transition-state theory on optB88-vdW//r²SCAN+rVV10 gives (cyclopentadienyl)tris(dimethylamido)hafnium adsorbed on amorphous SiO2 with 4.1 F per nm² (1.45 nm² cell, gas at 10 Pa) (remark: not checked against measurements; one patch of a glass that a learned potential made; the slab has a lower form) a log10 of the equilibrium fractional coverage of the molecular (non-dissociated) precursor state at 250 °C, ignoring its reactions of -9.8.
transition-state theory on rev-vdW-DF2//r²SCAN+rVV10 gives Mo(CO)6 adsorbed on a full inhibitor layer of butanal (bound by butanal → C4H7O* + ½ H2; 5.9 per nm²) on bare molybdenum(110) (1.54 nm² cell, gas at 10 Pa) (remark: not checked against measurements; with estimated vibrations) a log10 of the equilibrium fractional coverage of the molecular (non-dissociated) precursor state at 250 °C, ignoring its reactions of -9.6.